When the reaction Si-O + CH3OH → Si-OCH3 + H-O of one molecule with one Si-O bond in Si28B6P4O75 glass (a borophosphosilicate with Si, B and P in the atomic proportions 14:3:2) (one 1.63 Å bond chosen for a low-energy saddle point, first coordination shell 4 O around the attacked Si and 1 P + 1 Si around the leaving O, whose bond angle is 151°) is calculated with PBE0-D3(BJ) on r2SCAN+rVV10 geometries (remark: barely checked against measurements; the glass is a bond-switching model; probably about 0.2 eV too low, to judge by coupled cluster on molecules), the E_TS (vs. free gas + empty glass) is 0.27 eV and the reaction barrier measured from the molecule's most stable state beside the bond is 0.82 eV.
We ran ωB97M-V//r2SCAN+rVV10 with a CCSD(T) cluster correction on the etch step (*O)2SiF(OH) + HF(g) + HF(g) → (*O)SiF2(OH) + *OH + HF(g) (HF breaking the Si-O back bond, with a second HF as the proton's relay) on silanol-terminated alpha-quartz SiO2 (0001) surface, 9.7 OH nm⁻², all geminal (1.44 nm^2 surface supercell) (remark: r2SCAN+rVV10 missed its lab check on barriers; a higher saddle may lie on the way; the saddle may be that of another motion) and found that its transition-state energy relative to the separated reactants is 0.80 eV.
We ran r2SCAN+rVV10 on the reaction Ge-S + H2 → Ge-H + H-S of one molecule with one Ge-S bond in a-GeS2 (avg. over 3 typical bond sites) (remark: barely checked against measurements; a learned potential made the glass; probably about 0.2 eV too low, to judge by coupled cluster on molecules) and found that its E_TS (vs. free gas + empty glass) is 2.03 eV and its reaction barrier measured from the molecule's most stable state beside the bond is 2.00 eV.
When the reaction Si-N + HBr → Si-Br + H-N of one molecule with one Si-N bond in amorphous SiOCN with 11 at.% H (Si40O40N18C10H14 model) (Si–N scission at a site chosen as representative, 1.78 Å bond, target Si bound to 1 O, 2 N and 1 C, leaving-group N shared by 3 Si with its other bonds at 109° and 126° to the cleaved one) is calculated with r2SCAN on r2SCAN+rVV10 geometries (remark: barely checked against measurements; the glass is a bond-switching model; probably about 0.2 eV too low, to judge by coupled cluster on molecules; the attacked bond doesn't fully break), the E_TS (vs. free gas + empty glass) is 1.71 eV and the reaction barrier measured from the molecule's most stable state beside the bond is 1.99 eV.
When the reaction InCl3(g) → InCl2* + Cl* (dissociative adsorption; the two halves go to neighbouring atoms of two dimers in one row) at whichever two nearby dimer atoms give the lowest path (bare Si and bare Si) on clean Si(001)-2x1 (periodic surface cell, 2.36 nm²) is calculated with HSE06-D3(BJ)//r2SCAN+rVV10 (remark: r2SCAN+rVV10 missed its lab check on barriers; a barrierless path may exist; a higher saddle may lie on the way; a lower path may exist; a state with two lone dangling bonds may have a lower, spin-polarized form; other bonds change too; the saddle covers only a later part of the step; the saddle may be that of another motion), the transition-state energy relative to the separated reactants is -3.50 eV and the effective energy barrier (largest climb from any state to any later state on the path) is 0.01 eV.
We ran r2SCAN+rVV10 on the reaction W-O + NH3 → W-NH2 + H-O of one molecule with one W-O bond in a-WO3 (scission of one 1.83 Å bond chosen for its low-energy product, with 6 O around the attacked tungsten and 2 W subtending 112° at the leaving oxygen) (remark: barely checked against measurements; a learned potential made the glass; other bonds change too; its cells are open ones, with large voids; probably about 0.2 eV too low, to judge by coupled cluster on molecules; the search is unsure in glasses with a metal; the attacked bond doesn't fully break) and found that its E_TS (vs. free gas + empty glass) is -0.14 eV and its reaction barrier measured from the molecule's most stable state beside the bond is 1.43 eV.
When the reaction Ge-Se + H2S → Ge-SH + H-Se of one molecule with one Ge-Se bond in amorphous GeSe2 (mean over 3 typical bonds) is calculated with PBE0-D3(BJ) on r2SCAN+rVV10 geometries (remark: barely checked against measurements; a learned potential made the glass; probably about 0.2 eV too low, to judge by coupled cluster on molecules; at some sites it includes a lasting rearrangement of the glass), the E_TS (vs. free gas + empty glass) is 1.14 eV.
When the reaction Si-H + H2S → Si-SH + H2 of one molecule with one Si-H bond in amorphous SiC:H dielectric whose H atomic fraction is 42% (represented by Si40C44H60) (one site selected for low final-state energy, d(Si–H) = 1.49 Å, attacked Si with 1 H and 3 C neighbors, leaving H with 1 Si) is calculated with rev-vdW-DF2 on r2SCAN+rVV10 geometries (remark: barely checked against measurements; the glass is a bond-switching model; probably about 0.2 eV too low, to judge by coupled cluster on molecules), the E_TS (vs. free gas + empty glass) is 1.90 eV and the reaction barrier measured from the molecule's most stable state beside the bond is 1.20 eV.
We ran rev-vdW-DF2//r2SCAN+rVV10 on the etch step (*N)SiF3 + HF(g) + HF(g) → *NH + HF(g) + SiF4(g) (HF breaking the last Si-N back bond, with a second HF as the proton's relay; once the site has reacted with 2 HF) on a-Si3N4 with 4.3 NH2/nm² and 4.3 NH/nm² (initial coordination shell of the reacting Si: 3 F at 1.57, 1.58 and 1.59 Å plus 1 N at 1.68 Å, scissile bond 1.68 Å, supercell area 1.16 nm²) (remark: r2SCAN+rVV10 missed its lab check on barriers; a barrierless path may exist; a higher saddle may lie on the way; its edge-sharing tetrahedra may be unusually reactive; one patch of a glass that a learned potential made; one site of one small amorphous model; the reference surface relaxed to a lower form; the saddle covers only a later part of the step; the surface is metastable, as it has a lower form) and found that its transition-state energy relative to the separated reactants is -0.65 eV.